First-principles data

According to DFT (r2SCAN), Ga8PAs7 in Fmm2 has an a-axis length of 7.976 Å, a unit-cell parameter b of 15.94 Å and a c-axis length of 11.27 Å.
At the DFT (PBEsol) level, a Ru(Fe) center in Al2Pt2FeMnTi2 in P-4m2, #115 (1 in 4) shows an a-axis length of 4.245 Å, a c-axis length of 6.013 Å, a doped-site bond distance d_avg, averaged over the 8 nearest neighbours of 2.630 Å and an atomic volume change ΔΩ/Ω0 of 0.750 %.